Simulation summary

formula  symmetry  case  method  remark  result
HfVS2Te2  -  sheet  DFT (PBEsol)  -  DOS within ~0.4 eV of EF 0.619 states/eV per atom; near-EF spin polarization 51.58 %; largest single-site spin moment (m_max) 1.089 μ_B
tetragonal MgO₄Ti₂  I4₁/amd  -  HSE06 hybrid DFT  -  DOS within ~0.4 eV of EF 0.039 states/eV per atom; near-EF spin polarization 99.87 %; largest single-site spin moment (m_max) 0.793 μ_B
A15 GeV₃  -  Cr_Ge defect, doped with 25% chromium  WC  -  DOS within ~0.4 eV of EF 1.094 states/eV per atom
tetragonal In₂PdSn₄Sr₂  I4/mmm  In_Sn[0] defect, cell size N_atoms = 36  r2SCAN meta-GGA  -  DOS within ~0.4 eV of EF 0.457 states/eV per atom
tetragonal Mo₃Nb  P4/mmm  Hf_Nb defect, 1-in-8 replacement  TM  -  DOS within ~0.4 eV of EF 0.559 states/eV per atom
Ba2Au3Sn4Ge  P-4m2  -  DFT (PBEsol)  -  DOS within ~0.4 eV of EF 0.366 states/eV per atom
Mn13Si3  Pm-3m  V substituting for Mn (site 2 of 4), 1 in 26  DFT (PBEsol)  doubtful  DOS within ~0.4 eV of EF 1.025 states/eV per atom; near-EF spin polarization 41.46 %; net magnetic moment of the simulation cell (spin only) 9.232 μ_B; largest single-site spin moment (m_max) 2.099 μ_B
TiPtSe3Te  P3m1  neutral Se-on-Te antisite, 24-atom cell  vdW-DF  -  DOS within ~0.4 eV of EF 0.425 states/eV per atom
tetragonal AlTa₂  I4₁/amd  -  r2SCAN+SOC  -  DOS within ~0.4 eV of EF 0.477 states/eV per atom
orthorhombic C₃GeSi₄  Pmn2₁  V_Si[0] defect (next to 3 C), cell size N_atoms = 32  HSE12s  -  DOS within ~0.4 eV of EF 0.099 states/eV per atom
AlB2-type magnesium diboride  -  -  DFT-LDA  -  DOS within ~0.4 eV of EF 0.220 states/eV per atom
TiV2Mo  F-43m  -  r2SCAN meta-GGA  -  DOS within ~0.4 eV of EF 1.592 states/eV per atom
orthorhombic Al₂InMgSr  Imm2  Ca_Sr defect, 1-in-9 replacement  rev-vdW-DF2  -  DOS within ~0.4 eV of EF 0.282 states/eV per atom
orthorhombic FeNbP  Pnma  -  r2SCAN meta-GGA  -  DOS within ~0.4 eV of EF 0.422 states/eV per atom
tetragonal Ba₂Ga₇Mg  P4̄m2  -  HISS  -  DOS within ~0.4 eV of EF 0.225 states/eV per atom
monoclinic S₄Se₂TaW₂  Cm  -  r2SCAN+D3(BJ)  -  DOS within ~0.4 eV of EF 0.282 states/eV per atom